Computed values

[r2SCAN+rVV10] O2 precursor or reactant on an unpassivated β-Ga2O3(010) surface, molecular adsorbate, areal density 0.73 nm⁻² (remark: the program warned about an electronic state; the gap nearly closes, so it's sensitive to the cell and method; the surface is metastable, as it has a lower form): E_ads,nl (nonlocal dispersion part of the adsorption energy) = -0.12 eV, ZPE change on adsorption = 0.06 eV, highest normal-mode wavenumber of the adsorbate in the harmonic approximation = 1207 cm⁻¹
[rev-vdW-DF2//PBE0-D3(BJ)] gas-phase reaction Zr2Cl8 → 2 ZrCl4 (remark: not checked against measurements): dissociation enthalpy ΔH_diss at 298 K = 27.3 kJ mol⁻¹
[scalar-relativistic Hartree-Fock] isolated neutral P–Ru atom pair, lowest electronic state found, relative to the separated-atom limit (remark: not checked against measurements): interaction energy at a separation of 1.8 Å = 2.143 eV, interaction energy at a separation of 2 Å = 0.443 eV
[r2SCAN+rVV10] amorphous SiO2 (OH/Si = 1/6, modeled as Si36O75H6), reaction Si-O + H2O → Si-OH + H-O of one molecule with one Si-O bond, single 1.63 Å bond picked for low TS energy, attacked Si 4-fold coordinated by O, leaving O 2-fold coordinated by Si, bond angle at that O 138° (remark: this method missed its lab check on reaction energies; the glass is a bond-switching model): ΔG of reaction at 25 °C, 1 bar per gas = 0.23 eV, ΔG of reaction at 400 °C, 1 bar per gas = 0.82 eV, ΔG of reaction at 900 °C, 1 bar per gas = 1.58 eV
[scalar-relativistic LDA] isolated neutral Kr–Tc atom pair, collision: head-on, energy: CM frame, electronic state: lowest found (remark: not checked against measurements): classical turning point at 1000 eV = 0.642 Å, classical turning point at 3000 eV = 0.4616 Å
[r2SCAN+rVV10] borophosphosilicate glass (Si28B6P4O75, B:P:Si = 3:2:14), one CH4 molecule (remark: not checked against measurements; the glass is a bond-switching model): E_sol (most stable site, vs. free gas, < 0 if bound, median of 5 cells) = -0.29 eV, solution energy E_sol including ZPE at the lowest-energy site (vs. the free gas, negative = bound, median of 5 cells) = -0.24 eV
[r2SCAN-D4//ωB97X-D3(BJ)] gaseous C2F4, name: tetrafluoroethylene (remark: this method's mean absolute error is over its lab check's limit): vertical ionisation energy (VIE) = 10.08 eV
[RPBE on rescaled rev-vdW-DF2 geometries] single Cu-for-Co substitution 3.8 Å under the terminating Si plane of CoSi2(111) (remark: the same calculation in rev-vdW-DF2 missed its lab check on pure metals; the thin clean slab is slightly more stable with its upper planes slid): substitution energy ΔE_sub (Cu source: solid Cu, Co sink: bulk ferromagnetic Co) = 1.38 eV
[transition-state theory on r2SCAN+rVV10] organosilicate glass (SiCOH) with CH3/Si = 1 (Si22C22O33H66 model), one HCl molecule, bottleneck of one cell, d(center–nearest atom) = 1.66 Å in the unperturbed host, guest–host d_min = 1.85 Å for H···H (remark: not checked against measurements; the glass is a bond-switching model; may hold only below about 10^5 Pa; a lower path may be missing; uncertain by an order of magnitude or more; a real film may be far more permeable): decimal logarithm of the permeability P (mol m⁻¹ s⁻¹ Pa⁻¹) of that simulation cell in the dilute-gas limit at 25 °C = -15.6
[ωB97M-V/SMD//B3LYP-D4] aqueous cleavage of the Si-O bond of Si(OSiH3)F2-OSiH3 (a cluster model of SiO2) by water (helped by acetic acid), microsolvated by 3 extra waters, 1 mol/L etchant, associative route (remark: this method missed its lab check): electronic complexation energy (reactant complex minus separated reactants) = -35.8 kJ mol⁻¹, TS1 electronic energy relative to the free reactants (Si-O bond forms) = -29.2 kJ mol⁻¹, electronic energy of intermediate 1 (adduct) referenced to the infinitely separated reactants = -43.3 kJ mol⁻¹, electronic energy of TS2 (2 H transfers) relative to the separated reactants = -13.3 kJ mol⁻¹, ΔEel(separated reactants → adduct IM2) = -45.6 kJ mol⁻¹, electronic energy of the third saddle point (H transfer) relative to the separated-reactant limit = -25.7 kJ mol⁻¹
[r2SCAN+rVV10] AlEt3 adsorbed on AlN(0001), with NH2 on three in four of the top Al atoms and NH3 on the rest, coverage 1.00 per nm², intact (remark: the slab has an unscreened polarization field): net Bader charge of the adsorbate = 0.00 e, vacuum energy level shift on adsorption = 1.12 eV
[r2SCAN+rVV10] clean TiSi2(001) with the C54 structure, reaction HfCp2Cl2 → Hf(C5H5)2Cl* + Cl* (HfCp2Cl2 = dichlorobis(cyclopentadienyl)hafnium), slab cell with a surface area of 1.57 nm² (remark: the slab has a lower form): dTS(Hf–Cl) of the bond cleaved in the reaction = 3.29 Å, lower bound on the imaginary frequency of the transition state = 53 cm⁻¹
[ωB97M-V without VV10//ωB97X-D3(BJ)] gaseous InCl2(NH2), name: amidodichloroindium (remark: not checked against measurements): static isotropic electronic polarizability α_iso = 10.7 Å^3
[HSE06 (relaxed in HSE06) + transition-state theory with r2SCAN prefactors] single hydrogen atom at an oxygen vacancy site in amorphous In-Ga-Zn oxide, cation ratio In:Ga:Zn = 5:1:3, site average (remark: a learned potential made the glass; not checked against measurements; in r2SCAN it would probably ionise first at some sites): log10(rate/s⁻¹) at T = 100 °C, hydroxyl formation from H bound to metal, lowest-barrier hop, defect charge +1 = -3.2, log10(rate/s⁻¹) at T = 250 °C, hydroxyl formation from H bound to metal, lowest-barrier hop, defect charge +1 = 1.4, log10(rate/s⁻¹) at T = 400 °C, hydroxyl formation from H bound to metal, lowest-barrier hop, defect charge +1 = 4.1
[scalar-relativistic r2SCAN] isolated neutral He–Mn atom pair, lowest electronic state identified: ε_HOMO(R = 1.2 Å) = -4.06 eV, ε_HOMO(R = 1.3 Å) = -4.22 eV, ε_HOMO(R = 1.4 Å) = -4.05 eV, ε_HOMO(R = 1.5 Å) = -3.95 eV, ε_HOMO(R = 1.6 Å) = -3.90 eV, ε_HOMO(R = 1.8 Å) = -3.92 eV
[RPBE//rev-vdW-DF2] loss of one H atom from adsorbed CH3CH2CH to the surface, forming CH3CH2C* and H*, on Si-terminated MoSi2(112) in the tetragonal phase: reaction barrier measured from the adsorbed reactant = 0.83 eV
[scalar-relativistic r2SCAN] isolated neutral Ar–W atom pair, lowest-energy state found, separate α and β spatial orbitals: 2M_S at R = 2.2 Å = 6, 2M_S at R = 2.4 Å = 6, 2M_S at R = 2.6 Å = 6, 2M_S at R = 2.8 Å = 6, 2M_S at R = 3 Å = 6, 2M_S at R = 3.25 Å = 6
[HSE06 on r2SCAN geometries] a-InGaZnO (In:Ga:Zn = 2:1:3), In atom (neighbours O at 2.07, 2.18, 2.19, 2.19, 2.32 and 2.52 Å; nearest metal Zn at 2.98 Å; 4.1 Å from the defect) at an O vacancy (charge +1; the missing O was bonded to 1 Ga and 2 Zn; nearest metals Ga at 1.7 Å, Zn at 2.0 Å, Zn at 2.1 Å, Zn at 3.0 Å and Ga at 3.5 Å) (remark: not checked against measurements; a learned potential made the glass; this method's Ga and In couplings were 30 to 70% too small in two measured radicals; the isotropic part lacks core polarization; this form is never the stable one in HSE06): A_iso(¹¹⁵In) = 64.5 MHz, A_min(¹¹⁵In) (hyperfine principal value of smallest magnitude) = 63.4 MHz, intermediate-magnitude principal value of the ¹¹⁵In hyperfine tensor = 63.7 MHz, ¹¹⁵In hyperfine interaction along the principal axis of strongest coupling = 66.4 MHz
[r2SCAN] Cu (copper) (No. 225), interstitial N paired with Al substituting for Cu, 108-site supercell, pair separation 3.23 Å, 3 common host neighbors, N coordinated by 6 Cu: change in relaxation volume upon pair formation = 0.1 Å^3, greatest distance moved by a host atom = 0.15 Å, Al Bader charge = 1.72 e, d_min(Al-Cu) = 2.50 Å, Al off-site displacement = 0.08 Å, N Bader charge = -1.21 e
[B2GP-PLYP-D3(BJ)//ωB97X-D3(BJ)] gas-phase dissociative electron attachment e⁻ + SiMe4 → SiMe3⁻ + CH3 (remark: not checked against measurements): thermochemical threshold Eth(0 K) = 3.08 eV
[r2SCAN] low-density non-crystalline InGaZnO4 (mass density 5.53 g/cm³), O atom (bonded to 2 In and 1 Zn; 2.66 Å from the defect) at interstitial H (charge -1; as H on metal; nearest metals Zn at 1.8 Å, In at 1.9 Å, Ga at 2.6 Å, Zn at 2.7 Å and Ga at 3.4 Å) (remark: not checked against measurements; a learned potential made the glass; usually not the lowest form at this charge; without the cell's charged background, about 0.2 eV higher per unit of positive charge; with the core hole its sign may differ): initial-state contribution to the O 1s binding energy shift from the average over O atoms in the defect-free film = -0.51 eV, initial-state O 1s core-level binding energy shift relative to the same atom in the defect-free structure = -0.35 eV
[DD-RSH-CAM] wurtzite beryllia (No. 186), As_{O} defect (remark: the host's gap may be too wide; this method missed its lab check): charge-state transition level (+2/+1) referenced to the VBM = 4.29 eV, charge-state transition level (+2/+1) under the CBM = 7.38 eV, charge-state transition level (+1/0) referenced to the VBM = 5.04 eV, charge-state transition level (+1/0) under the CBM = 6.64 eV, charge-state transition level (0/−1) referenced to the VBM = 6.04 eV, charge-state transition level (0/−1) under the CBM = 5.63 eV
[rev-vdW-DF2//r2SCAN+rVV10] uncovered (110) surface of SnO2 in the rutile structure, reaction Sn* + 4 Hacac(g) → Sn vacancy holding 4 H + Sn(acac)4(g) at a top Sn atom (originally bonded to 5 O), A = 1.29 nm² per surface cell (remark: r2SCAN+rVV10 missed its lab check on which materials etch; sensitive to the slab's thickness): overall ΔE per removed atom = -0.84 eV
[r2SCAN+rVV10] dimerized Si(100) (2×1) with a monolayer of Cl, one on each dimer atom, surface Si atom (bonded to 3 Si, and to C of the adsorbate; 1.9 Å below the adsorbate-free surface's top heavy atom) beside reacted InMe3 (split into C2H6ClIn (with Cl from the slab, with no bond to the surface) and CH3 (on Si)), surface concentration Γ = 0.85 nm⁻² (remark: other products may be lower): lower end of the Si–Si bond-length range = 2.36 Å, longest Si–Si bond = 2.41 Å, Si–C bond length to the adsorbate = 1.88 Å
[transition-state theory on optB88-vdW//r2SCAN+rVV10] bare TiN(100), hexamethyldisilazane adsorbed, 1.16 nm² cell (remark: not checked against measurements): Arrhenius desorption activation energy of the intact molecule at 250 °C = 0.90 eV, 150 °C rate constant for desorption as the intact molecule, as log10(k/s⁻¹) = 7.9, 250 °C rate constant for desorption as the intact molecule, as log10(k/s⁻¹) = 10.0, 350 °C rate constant for desorption as the intact molecule, as log10(k/s⁻¹) = 11.4, 450 °C rate constant for desorption as the intact molecule, as log10(k/s⁻¹) = 12.3
[ωB97M-V//ωB97X-D3(BJ)] gaseous HfCl(OMe), name: chloro(methoxo)hafnium (remark: not checked against measurements; the spin-orbit correction may lower a closed shell slightly too much): vertical ionisation energy (VIE) = 7.53 eV, first adiabatic ionization energy = 6.97 eV, vertical EA = 0.52 eV, adiabatic electron affinity (AEA) = 0.66 eV
[B2GP-PLYP-D3(BJ)//ωB97X-D3(BJ)] dissociative electron ionisation of an isolated InOF molecule giving neutral InF, O⁺ and 2 outgoing electrons (remark: not checked against measurements): thermochemical threshold Eth(0 K) = 15.64 eV
[CCSD(T)//ωB97X-D3(BJ)] gas-phase dissociative electron attachment e⁻ + BH(OMe)2 → B(OMe)2 + H⁻ (remark: not checked against measurements): thermochemical threshold Eth(0 K) = 3.85 eV
[RPBE//rev-vdW-DF2] elementary step AlI2* → AlI* + I* on the Al-terminated (110) surface of γ-TiAl: reaction barrier measured from the adsorbed reactant = 0.24 eV
[r2SCAN+rVV10] 3-atom tungsten nucleus on the surface of monolayer WS2, most stable three-dimensional or standing geometry: shortest W-W distance in the cluster = 2.19 Å, nearest-neighbor distance to a surface S atom = 2.36 Å, qB(cluster) = 0.94 e, Hirshfeld net spin population N↑ − N↓ of the cluster = 0.0 Bohr magnetons, cluster–substrate binding energy excluding the relaxation of the detached cluster (positive = bound) = 3.00 eV
[r2SCAN+rVV10] short-circuited Hf(0001)/wurtzite Al0.75Sc0.25N(0001)/Hf(0001) capacitor, film thickness 8 cation layers, ordered zigzag chains of the minor cation, hcp Hf constrained to the film's in-plane lattice, one domain (remark: not checked against measurements): mean out-of-plane polar cation–anion displacement δz in the bulk crystal = 0.55 Å
[r2SCAN ΔSCF on r2SCAN+rVV10 geometries] p(2×2)-O/Ir(111) (0.25 ML, fcc hollow), F atom (bonded to N; one of 3 alike) of intact adsorbed NF3, surface concentration Γ = 0.98 nm⁻² (remark: not checked against measurements; at best metastable, as a reacted form is lower): F 1s core-electron binding energy shift (ΔCEBE) relative to F bound to N in an isolated NF3 molecule once the adsorbate-free substrate's work function is added = -3.20 eV, F 1s XPS shift due to initial-state effects, relative to N-bound F in NF3 vapor, after adding the work function of the surface without adsorbate = 0.94 eV, final-state component ΔE_final of the F 1s shift from F bonded to N in NF3 gas, after addition of the work function of the surface without adsorbate = -4.14 eV